First-principles data

## orthorhombic (Pca2_1) Hf₀.₅Zr₀.₅O₂(001) ferroelectric capacitor with Ti-terminated TiN(111) electrodes at zero bias, 8 cation planes thick, ordered alloy, rock-salt TiN strained to fit the film, abrupt single-domain model, polarization counted from cubic fluorite, with 1/2 O added for each outermost cation at its top interface, polarized away from the top interface
PBEsol with a finer k-mesh on r2SCAN+rVV10 geometries results
remark: not checked against measurements; the film became distorted at an interface; the reference film became distorted at an interface; includes any change in the interface's reconstruction
uncorrected reaction energy for adding oxygen to the stoichiometric interface from O₂ at 0 K: -5.35 eV per O added

## shorted FeCAP made of (001)-oriented Pca21 Hf₀.₅Zr₀.₅O₂ and Mo(110) electrodes, 8 cation planes thick, ordered alloy, bcc Mo strained to fit the film, abrupt single-domain model, polarization counted from cubic fluorite, with 1/6 O added for each outermost cation at its top interface, polarized toward the top interface
PBEsol on r2SCAN+rVV10 geometries results
remark: not checked against measurements; includes any change in the interface's reconstruction
uncorrected reaction energy for adding oxygen to the stoichiometric interface from O₂ at 0 K: -4.22 eV per O added